Simulation summary

rock-salt PbSe in Fm-3m (+3.6% shear strain between [001] and [110]) was studied in optB88-vdW, where its lowest optical phonon at the zone centre (negative if imaginary) equals 33.93 cm⁻¹.

NiRuY₂ in P4/mmm was studied in HSE06, where its lowest optical phonon at the zone centre (negative if imaginary) equals 87.41 cm⁻¹.

CuLi₅O₄ in C2/m (-1% equibiaxial strain in (100)) was studied in PBEsol, where its lowest optical phonon at the zone centre (negative if imaginary) equals 244.1 cm⁻¹.

CdSnPb₂Se₄ in Pm was studied in r2SCAN, where its lowest optical phonon at the zone centre (negative if imaginary) equals 21.19 cm⁻¹, its mean electronic relative permittivity equals 8.637 and its long-wavelength refractive index (mean over directions) equals 2.939.